| Crystal | Symmetry | Case | expt. | Method | Remark | Result |
|---|---|---|---|---|---|---|
| Ti3Pt2NiGa3 | P-62m | - | - | rev-vdW-DF2 | - | DOS near E_F (about ±0.2 eV) 0.636 states/eV per atom |
| ordered In0.6Al0.4P0.4As0.6 | R3m | biaxially strained by +1% in the (0001) plane, cell otherwise fixed | - | HSE06 | - | computed bandgap energy 1.16 eV |
| AgHg2AlSe3S | Cm | - | - | HSE06 | - | mean atomic volume 26.2 A^3/atom |
| Ba2In3Ge | R-3m | - | - | PET-MAD-S 1.6 (machine-learned potential) | - | K_0 36 GPa |
| Ag2WSe4 | I-42m | - | - | rVV10 | - | lowest optical phonon frequency at Γ (imaginary shown as negative) 37.87 cm⁻¹ |
| Hf3Mn2In | Cmmm | - | - | optPBE-vdW | - | ΔE_f -0.10 eV per atom |
| Au2Bi2O2SSe | P4mm | - | - | r²SCAN+rVV10 | - | lowest optical phonon frequency at Γ (imaginary shown as negative) -119.1 cm⁻¹ |
| CaMgHf2O6 | Imm2 | - | - | r²SCAN+D3(BJ)-ATM | - | average electron effective mass 0.66 mₑ |
| CsCuSe | Cmcm | +1.2% [100] uniaxial strain | - | LDA | - | mean atomic volume 33.8 A^3/atom |
| Ba2SrTi3O9 | P3m1 | - | - | GGA-PBEsol | without LO-TO splitting | maximum zone-center phonon frequency (no LO-TO splitting) 778 cm⁻¹ |
| CaBi2HfO6 | R3 | -3.6% (0001) biaxial strain | - | GW (G0W0@r²SCAN) | - | computed minimum vertical band gap 4.441 eV |
| Ag2CuSn | Amm2 | - | - | GGA-PBEsol | without LO-TO splitting | maximum zone-center phonon frequency (no LO-TO splitting) 179 cm⁻¹ |
| Sn3WS2Se3 | P3m1 | - | - | HSE06 | - | computed bandgap energy 0.00 eV |
| CsAgO2 | Pmmm | - | - | GGA-PBEsol | without LO-TO splitting | maximum zone-center phonon frequency (no LO-TO splitting) 551 cm⁻¹ |
| AgInP2Se5S | P1 | - | - | rVV10 | without LO-TO splitting | maximum zone-center phonon frequency (no LO-TO splitting) 499 cm⁻¹ |
| Cs2AuI | R-3m | - | - | GGA-PBEsol | - | K_0 10 GPa |
| TaGaCo2 | I4/mmm | - | - | PBEsol+SOC | - | DOS near E_F (about ±0.4 eV) 0.557 states/eV per atom; maximum atom-resolved spin moment 0.961 Bohr magnetons; maximum on-site orbital magnetic moment (absolute value) 0.057 Bohr magnetons |
| ZrVAg | P4/nmm | at p = 5 GPa | - | r²SCAN | - | cell parameter a 3.051 Å; cell length c 11.04 Å; crystallographic density D_x 8.077 g/cc; average distance from each atom to its closest neighbor 2.724 Å; d_min(Zr–first shell) 2.841 Å; largest Zr–ligand distance in the first coordination shell 3.114 Å |
| KZrNO5 | C2/c | - | - | LDA | doubtful: it includes the strain energy of another functional's geometry | ΔE_f -1.86 eV per atom |
| Ti2Pd3 | C2/m | - | - | SevenNet-l3i5 (machine-learned potential) | - | lowest optical phonon frequency at Γ (imaginary shown as negative) 106.5 cm⁻¹ |
| CsSnTeS2 | P1 | - | - | GGA-PBEsol | - | Voigt–Reuss–Hill shear modulus 5.32 GPa; Young's modulus E in the Hill approximation 14.15 GPa; maximum zone-centre vibrational frequency of the computational cell 439.1 cm⁻¹; formation energy referenced to the P-1 phases of CsSnS3 and CsSnTe3 38.69 meV atom⁻¹; Voigt-Reuss-Hill Poisson ratio ν_VRH 0.331; longitudinal acoustic velocity (polycrystalline average) 2.248 km s⁻¹ |
| ScHf2N2 | Immm | on the lattice of ScTi2N2 | - | r²SCAN | - | computed bandgap energy 0.00 eV |
| HfAuNiCu | Pmmm | - | - | LDA | - | mean atomic volume 14.4 A^3/atom |
| magnesium germanium nitride (MgGeN2) | R3m | - | MgGeN2 (Pna21): density = 4.41 g/cm³ (X-ray density, X-ray powder diffraction) | r²SCAN+D3(BJ) | - | crystallographic density D_x 4.399 g/cc; average distance from each atom to its closest neighbor 1.869 Å; cell parameter a 3.187 Å; cell length c 16.09 Å; ⟨d_NN⟩ (Mg site, 4-fold coordination) 2.018 Å |